Simulation summary

Ag2CdSiSe3S (Cm); r2SCAN+rVV10; hole mass (at 5° from a): 0.47 m_e; hole mass (along b): 0.87 m_e; hole mass (at 5° from the normal to the ab plane): 8.1 m_e
Co2InSnO6 (R3); r2SCAN+U; nearest neighbours (Co–O): 1.94 Å; nearest neighbours (Sn–O): 2.04 Å; nearest neighbours (In–O): 2.11 Å
BaAg₂BiF₈ (Pmn2₁, orthorhombic); r2SCAN; states at the Fermi level per eV per atom of its element (Ag 4d): 2.35; states at the Fermi level per eV per atom of its element (Ba 5d): 0.024; states at the Fermi level per eV per atom of its element (Bi 6s): 0.040; states at the Fermi level per eV per atom of its element (Bi 6p): 0.057; states at the Fermi level per eV per atom of its element (F 2p): 0.27
C₄H₆CuO₆ (P2₁/c, monoclinic); r2SCAN+rVV10; electron mass within layers: 18 m_e; electron density of states mass: 7.2 m_e; effective density of conduction states at 300 K: 4.8e+20 per cm³; distance to the next conduction band of its spin: 0.00 eV; distance to the conduction bottom of the other spin: 2.86 eV; hole mass: 14 m_e